First-principles data

Q: What does harmonic transition-state theory on rev-vdW-DF2 give for the reaction SiOC(CH3)(CHC(CH3)(O))* → acac* + Si* on Co/Si-terminated CoSi2(110) (acac: acetylacetonate) (remark: this method missed its lab check on barriers)?
A: The log10(k_1/s⁻¹), forward step, T = 200 °C is 8.3, the log10(k_1/s⁻¹), forward step, T = 300 °C is 8.9, the log10(k_1/s⁻¹), forward step, T = 400 °C is 9.4 and the log10 of the site-normalized backward rate constant in s⁻¹ at unit coverages, 300 °C is 7.6.

Task: estimate the rev-vdW-DF2 result for SiH2I on Co/Si-terminated CoSi(100) with preadsorbed acac (2.6 nm⁻²) (1.56 nm² cell, acac: acetylacetonate).
Answer: minimum adsorbate–surface Si–Co distance 2.21 Å, shortest Si(adsorbate)–Si(surface) bond length 2.59 Å, minimum adsorbate–surface H–Co distance 1.56 Å, minimum adsorbate–surface I–Co distance 2.68 Å, minimum adsorbate–surface I–Si distance 2.95 Å and largest Si-H bond length inside the adsorbate 1.74 Å

Q: What does r2SCAN on HSE06 geometries give for a defect pair of a S substitutional on C and an O substitutional on C in 4H-silicon carbide (4H polytype, charge +1, spin 1/2, on the hexagonal site of C and the hexagonal site of C, about C1 symmetry, nucleus: C with 4 Si at 1.88 to 1.89 Å, 4.73 Å from the atom with the most spin) (remark: probably depends on the cell's size; sensitive to the k-mesh)?
A: The net unpaired spin inside the atomic Voronoi polyhedron is 0.011 electrons.

Q: What does DFT (r2SCAN) give for W on Hf's site next to Y on Zr's site in HfZrO4 in Pc (an ordered alloy, in its lowest form at each charge) (remark: the supercell may bias an open shell's anisotropy; not checked against measurements)?
A: The lowest diagonal component of the elastic dipole tensor in its principal axes, for charge state -1 and a Fermi level at the valence band edge (positive if it swells the crystal) is 1.7 eV, the middle principal elastic dipole moment at charge -1, Fermi level at VBM (sign convention: positive expands the crystal) is 6.3 eV and the largest principal elastic dipole component, q = -1, Fermi level referenced to and set at the VBM (positive sign for lattice dilation) is 9.9 eV.

Task: estimate the DFT-PBEsol result for the band of the Si-O stretch of OH bonded to Hf and Si (one mode per cell) at the reacting site after the step O-HfCl3* + H2Se → O-HfCl2(SeH)* + HCl (earlier: HfCl4 binds at O-H and loses Cl as HCl) on OH-terminated α-cristobalite SiO2(101) with 4.9 single Si-OH groups per nm² (computational cell 1.6 nm² in area) (remark: the product may have lower forms).
Answer: mean length of the bonds involved in the stretch 1.688 Å

Q: What does DFT (r2SCAN) give for an O atom (bonded to 4 In; 2.63 Å from the defect) at an O vacancy (charge +2; the missing O was bonded to 3 In and 1 Ga; nearest metals In at 2.2 Å, Ga at 2.2 Å, In at 2.3 Å, In at 2.5 Å and In at 3.3 Å) in amorphous In-Ga oxide (In:Ga = 3:1) (remark: not checked against measurements; a learned potential made the glass; the structure isn't a minimum in HSE06; without the cell's charged background, about 0.2 eV higher per unit of positive charge; with the core hole its sign may differ)?
A: The initial-state O 1s core-level shift (CLS) from the mean O binding energy in the defect-free film is 0.89 eV and the initial-state ΔBE(O 1s) vs. the same atom without the defect is 0.77 eV.

Q: What does RPBE give for a Si dangling bond (backed by three Si) near the interface of HfO2 on Si(001) (0.7 Å into the Si from interface 2, the lower (001) face of Si against HfO2, total charge 0, reaction: Si-H + NH3 → Si-NH2 + H2) (remark: one path at one site in one model; an end point may not be fully relaxed; not checked against measurements)?
A: The E_IS − [E(neutral passivated site) + E(NH3, gas)] is 0.32 eV.

Task: estimate the r2SCAN+rVV10 result for a bilayer of PtSSe (S-Pt-Se from the bottom) on PtSe2 with its upper layer shifted 1/6 of the cell's long diagonal from AbC CaB stacking (sites lettered from the bottom, anions in capitals, strained to a common lattice, AbC AbC is at 1/3) (remark: not checked against measurements).
Answer: E − E(AbC AbC) 84.46 meV per unit cell, vertical distance between the nearest atomic planes of adjacent layers 3.394 Å and electrostatic potential offset between vacuum plateaus (top minus bottom) 586.4 mV